Calculated properties

Q: What does r²SCAN give for a freestanding [110]-oriented nanowire, 1.02 nm in diameter, of cubic TaN (tantalum nitride) (space group Fm3̄m) (24 atoms per unit cell, composition Ta₁₂N₁₂, competing magnetic state with local moments up to 0.43 μ_B summing to 0.01 μ_B) (remark: magnetic here, unlike the bulk, perhaps spuriously)?
A: The energy per 24-atom cell relative to the spin state with moments of up to 0.43 μB summing to 0.75 μB is -0.004 eV.